Calculated properties

Within r2SCAN+rVV10, a Cl atom (in Cl3Si; bonded to Si, and to Ru of the surface; one of 2 alike) of the adsorbed product of the step SiCl4 → SiCl3* + Cl* on bare Ru(0001) (coverage 0.99 per nm²) (remark: the product may have lower forms) is found to have a Cl-Si bond distance of 2.18 angstrom, a Cl–Ru(surf) bond length of 2.51 angstrom and a height relative to the topmost heavy atom of the surface before adsorption of 2.5 angstrom. the ionization of [Cr(C3H3O4)(H2O)4]²⁺ in water to H⁺ and the conjugate base [Cr(C3H2O4)(H2O)4]⁺ (ligand, in any protonation state: malonate) was studied in r2SCAN-D4/SMD//B3LYP-D4 with no outer waters and a literature proton hydration energy (remark: the same calculation in ωB97M-V/SMD missed its lab check; the method's mean absolute error on like measurements is 4.0 log units), where its pK_a at 25 °C equals -6.2. an AB-type thermal ALD process (A = NiCp2, B = AlH(CH3)2) for Ni2Al3 on the Al-terminated Ni2Al3(10-11) surface (doses: 10 Pa for 2 s then 100 Pa for 10 s, with 5 s purges) was studied in a mean-field microkinetic model on RPBE//rev-vdW-DF2 (worse than guessing on published processes) (remark: this model missed its lab check; the model has no sink for the precursor's carbon, so any that stays limits growth; the cycles deposit an excess of the co-reactant's metal; the co-reactant alone keeps depositing its own metal), where its net areal density of Al atoms added per cycle at 100 °C equals 1300 atoms/nm² and its net areal density of Ni atoms added per cycle at 100 °C equals 0.00 atoms/nm². Within DFT-r2SCAN, an O atom (bonded to 1 In and 2 Ga; 3.12 Å from the defect) at an O vacancy (charge +2; the missing O was bonded to 3 In and 1 Ga; nearest metals In at 2.3 Å, In at 2.3 Å, Ga at 2.5 Å, In at 2.9 Å and Ga at 3.6 Å) in a-In-Ga-O (cation ratio In:Ga = 1:2) (remark: such values missed their lab check; a learned potential made the glass; includes a lasting rearrangement of the glass) is found to have a ¹⁷O C_Q of 4.27 MHz and a η (EFG) of 0.47. Within HSE06-D3(BJ)//r2SCAN+rVV10 with a CCSD(T) cluster correction, the etch step (*O)SiF2(CH3) + HCl(g) → *OH + SiClF2(CH3)(g) (HCl breaking the last Si-O back bond) on α-cristobalite SiO2(101) surface with 4.9 single silanols/nm² (simulation box with 1.63 nm² in-plane area) (remark: r2SCAN+rVV10 missed its lab check on barriers) is found to have a reaction barrier measured from the adsorbed initial state of 1.42 eV, a transition-state energy relative to the separated reactants of 1.08 eV, a reverse activation energy relative to the adsorbed products of 0.82 eV and an effective activation energy Ea,eff (largest rise from any state to any subsequent state, desorption included) of 1.42 eV. A gain peak (mostly the N-C stretch of CH3 bonded to N) in the infrared difference spectrum (after less before, reacting groups only, field normal to the surface, 20 cm-1 line width) of the step Si-H* + Hf(NEtMe)4 → Si-NEtMe* + HfH(NEtMe)3 on Si(100)-(2×1):H with one H bonded to each Si of every dimer (computational cell 1.2 nm² in area) was studied in r2SCAN+rVV10 (remark: not checked against measurements; the product may have lower forms), where its height-matched single-line IR intensity gained per simulation cell equals 24 km/mol. Within DFT-r2SCAN, an O atom (bonded to 3 In and 1 Zn; 3.78 Å from the defect) at an O vacancy (charge +2; the missing O was bonded to 2 In and 2 Zn; nearest metals Zn at 2.2 Å, In at 2.5 Å, In at 2.6 Å, Zn at 2.7 Å and Zn at 3.1 Å) in a-In-Zn-O (cation ratio In:Zn = 1:2) (remark: not checked against measurements; a learned potential made the glass; without the cell's charged background, about 0.2 eV higher per unit of positive charge; with the core hole its sign may differ) is found to have an initial-state O 1s core-level binding energy shift relative to the O average in the defect-free film of 0.43 eV and a ΔEB(O 1s, initial state) with respect to the same site in the defect-free cell of 0.19 eV. Within DFT-PBEsol, holmium-doped HfO2, antipolar orthorhombic phase (Pbca), 18.8% of cation sites doped, 4.69% of oxygen sites vacant as compensation (fully relaxed, single Hf26Ho6O61 SQS) (remark: not checked against measurements; the polar phase is strongly distorted; a more distorted form of the stress-free antipolar phase is lower) is found to have an energy relative to the polar orthorhombic Pca2_1 phase of 2.7 meV per formula unit. An O atom (bonded to 3 Ga and 1 Zn; 3.33 Å from the defect) at an O vacancy holding one H (charge -1; as H on metal; the missing O was bonded to 2 Ga; nearest metals Ga at 1.9 Å, Ga at 2.3 Å, Zn at 2.6 Å, Ga at 2.9 Å and Zn at 3.0 Å) in amorphous indium gallium zinc oxide with an atomic ratio of In:Ga:Zn = 1:4:1 was studied in DFT-r2SCAN (remark: such values missed their lab check; a learned potential made the glass; metals trap two of the electrons, and in HSE06 such forms are almost never as stable as charge +1), where its ¹⁷O C_Q equals -4.26 MHz and its η (EFG) equals 0.35. The etch step SF6(g) → 3 F (each on 1 Al) + SF3 (near the surface, with no covalent bond to it), where the SF3 is held as a cation (SF6 breaking its S-F bond) on bare α-Al2O3(0001) (1.37 nm² cell) was studied in transition-state theory on rev-vdW-DF2//r2SCAN+rVV10 (remark: not checked against measurements; a spin crossing wasn't calculated; the saddle may be that of another motion), where its log10 of the reaction rate per free site (s⁻¹) from the gas at 1 Torr and 25 °C equals 2.1, its log10 of the reaction rate per free site (s⁻¹) from the gas at 1 Torr and 250 °C equals 3.0, its log10 of the reaction rate per free site (s⁻¹) from the gas at 1 Torr and 600 °C equals 3.7, its log10(k/s⁻¹) from the adsorbed state at 25 °C equals 8.4 and its log10(k/s⁻¹) from the adsorbed state at 250 °C equals 11.0. Within RPBE//rev-vdW-DF2, the loss of one H atom from adsorbed CH3CH to the Hf/N-terminated HfN(100) surface, leaving CH3C* and H* is found to have an intrinsic activation energy of the surface step, from the adsorbed reactant of 1.62 eV. A Sr_{Hf}-V_{O} pair in monoclinic HfO2 (3-coordinate O site, mean O–Hf bond length 2.08 Å, spin-only moments 1 μB (charge -1) and 0 μB (charge -2)) was studied in HISS (remark: the host also self-traps holes; such values missed their lab check), where its vertical optical emission energy, defect to valence band, charge -2 before capture equals 4.55 eV. Within DFT-r2SCAN, a Zn atom (bonded to 4 O; 3.69 Å from the defect) at an O vacancy (charge 0; the missing O was bonded to 1 In and 3 Zn; nearest metals In at 1.4 Å, Zn at 1.9 Å, Zn at 2.0 Å, Zn at 2.2 Å and Zn at 3.2 Å) in amorphous indium gallium zinc oxide with an atomic ratio of In:Ga:Zn = 2:1:3 (remark: not checked against measurements; a learned potential made the glass; with the core hole its sign may differ) is found to have an initial-state Zn 1s core-level binding energy shift relative to the Zn average in the defect-free film of 0.17 eV and a ΔEB(Zn 1s, initial state) with respect to the same site in the defect-free cell of -0.30 eV. The reaction Si-N + HCl → Si-Cl + H-N of one molecule with one Si-N bond in a-Hf2Si2O5N2 (for a single 1.7 Å bond selected for its low transition-state energy, attacked Si coordinated by 3 O and 1 N, leaving N by 2 Si and 2 Hf at 88°, 121° and 142° to that bond) was studied in PBE0-D3(BJ) on r2SCAN+rVV10 geometries (remark: a learned potential made the glass; the attacked bond doesn't fully break), where its calculated zone-center band gap of the reacted supercell equals 5.05 eV. Within rev-vdW-DF2, a neighbouring pair of C_Se substitutions in the same Se sublayer of a free-standing 2H-WSe2 monolayer is found to have a stable defect charge q (EF = midgap) of 0.00 e. Within binary-encounter-Bethe (BEB) theory on G0W0 levels//ωB97X-D3(BJ), gaseous SiH2(NCMe) (name: (acetonitrile)dihydridosilicon) (remark: this method missed its lab check) is found to have a total electron ionization (EI) cross-section maximum of 11.8 Å². An isolated [10-10] nanowire with a diameter of 0.97 nm, made of NbSi2 [P6_222, hexagonal] (42 atoms per unit cell, composition Nb14Si28, T = 300 K, transport along the wire axis) was studied in PBEsol on rescaled r2SCAN geometries (remark: not checked against measurements), where its ballistic conductance for a Fermi level shift of -0.2 eV equals 2.75 G₀, its ballistic conductance for a Fermi level shift of -0.1 eV equals 2.57 G₀, its ballistic conductance for a Fermi level shift of +0.1 eV equals 2.70 G₀ and its ballistic conductance for a Fermi level shift of +0.2 eV equals 2.90 G₀. A C atom (bonded to 2 C and N) of intact adsorbed aniline on bare zinc-blende ZnS(110) (θ = 0.82 nm⁻²) was studied in r2SCAN on r2SCAN+rVV10 geometries, where its atoms-in-molecules (AIM) charge on C in the ground state equals 0.27 e, its Bader charge of C with the core hole (hole charge included) equals -0.86 e and its screening electrons gained by the adsorbate with the core hole (Bader count, which overstates charge transfer) equals 0.16. Within PBEsol + Kubo-Greenwood, a-Ti60Si15O25 (melt-quenched, static structure) (remark: the same calculation in r2SCAN missed its lab check on glasses; a learned potential made the glass) is found to have a residual resistivity of 234 uOhm cm. An Al_{Sc}-F_{O} pair in cubic Sc2O3 [Ia-3, cubic] (C1-symmetric defect with net charge 0) was studied in PBEsol at r2SCAN's lattice, where its mean separation of the defect's aluminum atom from 2 neighbouring oxygen atoms equals 1.918 angstrom and its F–Al bond length at the defect equals 2.016 angstrom. Within DFT-r2SCAN, BAs (F-43m) with Be on 3.12% of the B sites (1.1×10²¹ cm⁻³) (periodic array of neutral dopants, at the undoped r2SCAN lattice, no spin-orbit coupling) (remark: the same calculation in HSE06 missed its lab check) is found to have a hole optical effective mass of 0.352 mₑ and an unscreened plasma energy ħω_p of 2.11 eV. Within DFT-r2SCAN, an In atom (with a share of the trapped electrons; neighbours O at 2.15, 2.24, 2.32 and 2.33 Å; nearest metal Zn at 2.67 Å; 1.89 Å from the defect) at an O vacancy with one H 3.7 Å away (charge -1; as H on metal; the missing O was bonded to 2 Ga and 1 Zn; the metals nearest to the vacant site are Zn at 1.4 Å, In at 1.9 Å, Zn at 2.3 Å, Ga at 3.0 Å and Zn at 3.3 Å) in amorphous indium gallium zinc oxide with an atomic ratio of In:Ga:Zn = 1:1:2 (remark: not checked against measurements; a learned potential made the glass; metals trap two of the electrons, and in HSE06 such forms are almost never as stable as charge +1; without the cell's charged background, about 0.2 eV higher per unit of positive charge; with the core hole its sign may differ) is found to have an initial-state In 1s core-level binding energy shift relative to the In average in the defect-free film of 0.16 eV and a ΔEB(In 1s, initial state) with respect to the same site in the defect-free cell of 0.23 eV. Within rev-vdW-DF2//r2SCAN+rVV10, the reaction O-H* + SiH3(NiPr2) → O-SiH3* + HNiPr2 (first ligand exchange) on hydroxylated rutile SnO2(110) with 4.7 terminal OH and 4.7 bridging OH per nm² (slab model with a 1.29 nm² lateral cell) (remark: not checked against measurements; other bonds change too; sensitive to the slab's thickness) is found to have an energy of reaction between isolated reactants and isolated products of -0.61 eV. Within DFT-r2SCAN, a Zn atom (bonded to 4 O; 3.97 Å from the defect) at an O vacancy holding one H (charge +1; as H on metal; the missing O was bonded to 2 Ga and 1 Zn; nearest metals Zn at 1.9 Å, Ga at 2.0 Å, Ga at 2.4 Å, Zn at 3.2 Å and Ga at 3.3 Å) in a-Ga-Zn-O (cation ratio Ga:Zn = 1:2) (remark: not checked against measurements; a learned potential made the glass; without the cell's charged background, about 0.2 eV higher per unit of positive charge; with the core hole its sign may differ) is found to have an initial-state Zn 1s core-level binding energy shift relative to the Zn average in the defect-free film of -0.02 eV and a ΔEB(Zn 1s, initial state) with respect to the same site in the defect-free cell of -0.04 eV.